Calculated properties

perovskite BaTiO3 with 1 Ba replaced by Ca and 1 Ti by Zr in a supercell of 8 formula units, one quasi-random cell, stress-free, space group R3m by r2SCAN+rVV10 (remark: not checked against measurements) => mean bond length of Ba 2.843 Å, shortest bond of Ba 2.751 Å, effective coordination number of Ba 11.9, largest displacement of Ba from its ideal site 0.11 Å, mean bond length of Ca 2.659 Å, shortest bond of Ca 2.465 Å